Simulation summary

| Crystal | Symmetry | Method | Result |
|---|---|---|---|
| CsRbK₂O₄ | C2 | r2SCAN | average distance d_avg from Cs to the 6 nearest atoms 2.923 Å; average distance d_avg from Rb to the 6 nearest atoms 2.809 Å |
| FrCs₃CuBr₃ | Amm2 | r2SCAN | average distance d_avg from Cs to the 6 nearest atoms 3.674 Å |
| Cs4HFBr2 | P2/m | r2SCAN | average distance d_avg from Cs to the 6 nearest atoms 3.378 Å |
| Cs₂Rb₂TlBr₅ | C2 | PBEsol | average distance d_avg from Cs to the 6 nearest atoms 3.531 Å; average distance d_avg from Rb to the 6 nearest atoms 3.453 Å |